First-principles data

Formula & Symmetry & Case & Method & Remark & Result \\
\hline
RhCl(CO)$_2$ on the mixed aluminum/rhodium-terminated RhAl (110) surface & - & - & detailed balance with unit sticking on r2SCAN+rVV10//rev-vdW-DF2 & the same calculation in rev-vdW-DF2 missed its lab check on binding energies; some starts fell apart, so it may be short-lived & log10 of the desorption rate constant in s⁻¹ at 200 °C -20.5; log10 of the desorption rate constant in s⁻¹ at 300 °C -13.8; log10 of the desorption rate constant in s⁻¹ at 400 °C -9.1 \\
reaction Ru(C6H6)(chd)* → Ru(cyclo[CCHCHCHCHCH])(chd)* + H* on Ru(0001) precovered with 3.8 NH per nm² & - & 1.59 nm² cell, chd: 1,3-cyclohexadiene & r2SCAN+rVV10//rev-vdW-DF2 & the same calculation in rev-vdW-DF2 missed its lab check on clean surfaces' barriers; any barrier to entering the layer is left out & saddle-point energy with respect to the gaseous reactant -0.64 eV \\
β-Si$_3$N$_4$(0001) with OH and NH coverages of 6.0 and 6.0 nm⁻² & - & etch step (*N)2(*NH)SiF + HF(g) → (*N)2SiF2···*NH2 (HF adding across the Si-N back bond (to *NH), with a neighbouring group of the surface as the proton's relay), 1.50 nm² cell & r2SCAN+rVV10 & the surface is metastable, as it has a lower form; charges from the smooth valence density & total Bader charge of the gas-derived atoms in the adsorbed product state -0.18 e \\
gas-phase electron-impact dissociative ionization C$_2$F$_6$ + e⁻ → F⁺ + C$_2$F$_5$ + 2e⁻ & - & parent molecule: hexafluoroethane & ωB97M-V//ωB97X-D3(BJ) & - & thermodynamic energy threshold E$_{thr}$ at 0 K 22.81 eV \\
3C-SiC & F-43m & La on C's site & HSE06 & a less sure level; less sure for a partly filled d or f shell; a charge may not be stable; not checked against measurements & (4+/3+) CTL above the VBM 0.20 eV; (4+/3+) CTL below the CBM 2.03 eV \\
a free-standing (111) film of 5 cation layers cut from polar orthorhombic (Pca21) HfO2 & - & polar axis c, with 1 × (F⁻ added on the positive face and H⁺ added on the negative face) per 45 Å² cell & one-shot HSE06 on r2SCAN+rVV10 orbitals and geometries & not checked against measurements & γ$_{surf}$ (mean of both faces, relative to the crystal and free HF at 0 K) 0.87 J/m²; formation energy relative to monoclinic P21/c bulk and gas-phase HF at 0 K 315.9 meV per cation; energy of the parent bulk crystal relative to the bulk monoclinic (P21/c) phase 71.9 meV per cation; total-energy change per pair of compensating surface charges, relative to the bare film, with HF consumed (negative if favored) -2.726 eV \\
bare amorphous InGaZnO4 & - & surface Zn atom (bonded to 3 O, and to Cl of the adsorbate; 1.7 Å below the adsorbate-free surface's top heavy atom) beside intact adsorbed SiMe3Cl, coverage 0.86 per nm² & PBEsol ΔSCF on r2SCAN+rVV10 geometries & its lab check passed, but had no case like this; one small patch, and a learned potential made the glass; its calibration, in a metal, may not carry over; at best metastable, as a reacted form is lower & Zn 2p3/2 binding energy (referenced to the vacuum level of the adsorbate-free surface, calibrated to one measured line) 1027.49 eV \\
gas-phase C$_2$H$_4$⁺ formation via e⁻ + SnCl$_2$(C$_2$H$_4$) → SnCl$_2$ + C$_2$H$_4$⁺ + 2e⁻ & - & - & CCSD(T)//ωB97X-D3(BJ) & not checked against measurements & thermodynamic energy threshold E$_{thr}$ at 0 K 10.77 eV \\